Compound & Symmetry & System & Method & Result \\
\hline
Ti6IrZn & Pm-3 & (312) surface & r2SCAN & E$_{vac}$ − E$_F$ 3.54 eV \\
(1$\bar{3}$1)-oriented RuTa$_8$Ti$_7$C$_{16}$ surface & P$\bar{1}$ & - & r2SCAN & γ$_{surf}$ 1.69 J/m2 \\
Gd$_2$Si$_2$O$_7$ & P2$_1$/c & neutral oxygen monovacancy (VO), O-rich chemical potentials & r2SCAN & energy of formation 5.70 eV \\
(411)-oriented Pt$_8$Ti surface & I4/mmm & - & r2SCAN & γ$_{surf}$ 2.00 J/m2 \\
Ti8Sb & I4/mmm & - & r2SCAN & bulk modulus B 117 GPa \\
(001)-oriented V$_2$Mg$_2$CuO$_8$ surface & P2$_1$/c & on: anion & r2SCAN+U & energy of adsorption E$_{ad}$ of H bound to an anion -1.74 eV \\
(100)-oriented CoSbS surface & P2$_1$3 & non-spin-polarized & r2SCAN & γ$_{surf}$ 0.96 J/m2 \\
Zn$_2$Cd$_2$TeSe$_3$ & C2 & start: r²SCAN & G0W0 from r2SCAN & minimum over k of E$_c$(k) − E$_v$(k) in r2SCAN-based G0W0 1.99 eV; offset of the smallest direct gap above the band gap in G0W0 starting from r2SCAN 0.00 eV \\